Simulation summary

At the LDA level, W3Al (P4/mmm) (on the lattice of Nb3Al) shows a DOS within ~0.2 eV of EF of 0.921 states/eV per atom and a Fermi velocity averaged over the Fermi surface of 3.218 10⁵ m/s.

According to PBEsol, Ni3Ta (Pmmn) (+1% uniaxial deformation along [100]) has a DOS within ~0.2 eV of EF of 0.614 states/eV per atom, a strain energy of 1.121 meV atom⁻¹ and a uniaxial stress (tension positive) of 3.090 GPa.

According to SCAN+rVV10, Al6MnLa (P4/mmm) has a DOS within ~0.2 eV of EF of 0.331 states/eV per atom, an electron spin polarization in an energy window around EF of -27.40 % and a maximum atom-resolved spin moment of 3.041 Bohr magnetons.

At the HSE06 level, CuTa (Pm-3m) shows a DOS within ~0.2 eV of EF of 0.232 states/eV per atom and a Fermi velocity averaged over the Fermi surface of 4.442 10⁵ m/s.

According to rSCAN, Ni3Ta2 (P4/nmm) ((001) biaxial strain, ε = +1%) has a DOS within ~0.2 eV of EF of 0.452 states/eV per atom.

According to LDA, AlHfGe (Cmcm) ((001) biaxial strain, ε = -0.75%) has a DOS within ~0.2 eV of EF of 0.430 states/eV per atom, a strain energy of 1.058 meV atom⁻¹ and a direction-averaged in-plane stress σip (positive for tension) of -1.201 GPa.

At the vdW-DF-C09 level, PdNiRh4Zr2 (Cmmm) shows a DOS within ~0.2 eV of EF of 1.054 states/eV per atom.

At the AM05 level, AlAgF6 (R-3) (-2% uniaxial strain along [0001]) (remark: doubtful: the average over energy may be far from the value at the Fermi level itself, and can even change the other way) shows a DOS within ~0.2 eV of EF of 1.330 states/eV per atom.